Simulation summary

At the HSE06 hybrid DFT level, a Si_Ga-Be_Ga pair in β-gallium oxide (charge +1, spin 1/2, on the Ga site with 4 O at a mean 1.84 Å and the Ga site with 4 O at a mean 1.84 Å, about Cs symmetry, nucleus: Ga with 4 O at 1.83 to 1.87 Å, 3.37 Å from the atom with the most spin, mean of 2 alike) (remark: the isotropic part lacks core polarization) shows a Fermi contact term for ⁶⁹Ga of -2.85 MHz and a b(⁶⁹Ga) (axial hf term, A∥ = a + 2b) of 0.42 MHz.

According to DD-PBE0 on HSE06 geometries, a N_i-Fe_Ga pair in wurtzite gallium nitride (charge 0, spin 2, about Cs symmetry, nucleus: Ga with 4 N at 1.92 to 1.93 Å, 3.34 Å from the atom with the most spin, mean of 2 alike) (remark: the isotropic part lacks core polarization) has a Fermi contact term for ⁶⁹Ga of 12.6 MHz and a b(⁶⁹Ga) (axial hf term, A∥ = a + 2b) of 1.44 MHz.